Computed values

Compound & Symmetry & Functional & Result & expt. \\
\hline
wurtzite CdS & P63mc & PET-OMat-S+D3(BJ) (machine-learned potential) & lowest optical-branch frequency at the BZ center (negative for an imaginary mode) 40.42 cm⁻¹; isotropic average of the lattice thermal conductivity tensor at 300 K 12.93 W m-1 K-1; lattice contribution to the thermal conductivity normal to the c axis at 300 K 12.24 W m-1 K-1; lattice thermal conductivity κL along c at 300 K 14.29 W m-1 K-1; average lattice thermal conductivity of the isotopically pure crystal at 300 K 13.57 W m-1 K-1 & thermal conductivity 0.16 W/(cm K), or 16 W/(m K) (283 K), thermal conductivity 14 W/(m K) (greenockite, in the basal plane), thermal conductivity 0.2 W/(cm K) (wurtzite, along c) \\
AgCuTlInTe4 & I-4, #82 & B3LYP & calculated direct band gap 0.301 eV & - \\